First-principles data

An isolated sheet of GeS was studied in PBEsol (remark: doubtful), where its b lattice parameter equals 4.032 angstrom.